Simulation summary

When Br_S point defect in suspended monolayer 1T-ZrS2 is calculated with rev-vdW-DF2, the most stable charge state for EF at midgap is 1 e. When a single Pb adatom on suspended graphene with a tetravacancy made by removing one C atom and its three neighbours, each of its 6 edge atoms terminated by one H is calculated with RPBE on r2SCAN+rVV10 geometries (remark: the same calculation in r2SCAN+rVV10 missed its lab check), the binding energy at the most stable site, relative to the free atom (positive = bound) is 0.74 eV, the saddle-point energy for permeation relative to the free atom is 0.78 eV, the energy at the global minimum site vs. adatom on the pristine sheet is -0.76 eV and the energy at the top of the pass-through path measured from the adatom state on the pristine monolayer is 0.75 eV.